Computed values

| crystal | symmetry | case | theory | result |
|---|---|---|---|---|
| NaLi2Zn3P3 | R3m | no spin | r2SCAN+rVV10 | density 3.86 g/cm³; cohesive energy 2.73 eV/atom |
| CoLi₂O₄V | Pc, #7 | - | r2SCAN+rVV10 | formation energy -2.16 eV per atom |
| F₅Pa | R32, #155 | - | r2SCAN meta-GGA | formation energy -3.92 eV per atom |
| CsLiWO4 | I-4 | - | DFT (PBE) | calculated band gap 4.72 eV |
| HfLuO₆Ta | P-1, #2 | - | HSE06 hybrid DFT | calculated least direct gap 5.58 eV; density 9.95 g/cm³; energy above competing phases 31 meV/atom |
| LiNbO3-type LiO₃Re | - | - | r2SCAN+rVV10 | density 8.10 g/cm³; energy above competing phases 49 meV/atom; cohesive energy 5.53 eV/atom; states at Fermi level 0.32 per eV per atom |
| CsZnSb | P63/mmc | - | HSEsol | volume 35.3 Å³ per atom |
| Ca₄LaSbTe₄ | Immm, #71 | - | DFT (PBEsol) | density 4.86 g/cm³ |
| B₆IrTa₂ | P-6m2, #187 | - | DFT (PBE) | density 11.80 g/cm³; energy above competing phases 36 meV/atom; cohesive energy 7.24 eV/atom; states at Fermi level 0.43 per eV per atom |
| CoO₄Sr₂ | P2₁/m, #11 | - | r2SCAN meta-GGA | calculated band gap 1.51 eV |
| CeNiO₆Ra₃ | R-3c, #167 | - | r2SCAN meta-GGA | formation energy -2.68 eV per atom |
| BiMnO₆Ru | P312, #149 | - | r2SCAN meta-GGA | largest atomic moment 2.44 μB; magnetisation 0.00 T; lead of parallel spins over the best other order -93.5 meV per magnetic atom |